Compound & Symmetry & Case & Method & Result \\
\hline
wurtzite ZnO & P63mc & holes & PBEsol on HSE06 bands with spin–orbit coupling & conductivity effective mass m*_c at T = 300 K 2.0 mₑ; total density-of-states effective mass at 300 K 2.4 mₑ; effective density of states N_eff at 300 K 9.3 ×10¹⁹ per cm³; S (model, 1e18 cm⁻³, 300 K) 590 uV/K; electronic contribution to the dielectric constant 4.10; static relative permittivity 9.2 \\
PdSbTe & P213 & - & DFT-r2SCAN & maximum phonon energy 21 meV \\